Computed values

We ran GGA-PBEsol on BAlN2 (space group R3m) and found that its density is 3.348 g/cm3, its mean nearest-neighbor separation is 1.654 Å, its lattice constant a is 2.843 Å, its c is 27.98 Å and its mean distance between the boron site and the 4 closest atoms is 1.673 Å.
When Os (space group P63/mmc) is calculated with GGA-PBEsol, the density is 22.71 g/cm3, the mean nearest-neighbor separation is 2.670 Å, the lattice constant a is 2.730 Å, the c is 4.311 Å and the mean distance between the osmium site and the 12 closest atoms is 2.700 Å. Experiment gives Os (P63/mmc) a density of 22.7 g/cm³ (hcp, 293 K) and a = 2.73, c = 4.31 Å.